Simulation summary

P6₃mc phase of GaN with 2.08% of its nitrogen atoms replaced by tellurium (9.2×10²⁰ cm⁻³), neutral dopants in a periodic supercell, undoped r2SCAN lattice parameters, without SOC
functional: LAK on r2SCAN geometries
remark: the same calculation in HSE06 missed its lab check
calculated bandgap shift upon doping, measured between the host-like band edges: -0.129 eV

C2/m β-Ga2O3 with 4.17% Nb-for-Ga substitution (1.6×10²¹ dopants per cm³), ordered neutral dopants, site CN = 6 (O neighbors), undoped-host lattice (r2SCAN), site sym. m, w/o SOC
functional: TASK on r2SCAN geometries
remark: the same calculation in HSE06 missed its lab check; dopant states pin the Fermi level, so the carrier count is an estimate
calculated bandgap shift upon doping, measured between the host-like band edges: 0.156 eV

heavily N-doped 4H-SiC (P6_3mc) with 2.08% substitution on the Si sublattice (1.0×10²¹ cm⁻³), periodic supercell, dopant charge state q = 0, h site next to 4 C, undoped r2SCAN cell parameters, site point group 3m, SOC not included
functional: HSE06 on r2SCAN geometries
remark: not checked against measurements; another form is close in energy, and other methods may prefer it; other states lie between the host-like edges
calculated bandgap shift upon doping, measured between the host-like band edges: 0.075 eV
calculated bandgap from the top of the filled bands to the bottom of the empty bands in the doped cell, on the sampled k-mesh: 1.879 eV

Si (Fd-3m) with As on 0.463% of the Si sites (2.3×10²⁰ cm⁻³), periodic array of neutral dopants, at the undoped r2SCAN lattice, no spin-orbit coupling
functional: TASK on r2SCAN geometries
remark: the same calculation in HSE06 missed its lab check
calculated bandgap shift upon doping, measured between the host-like band edges: -0.014 eV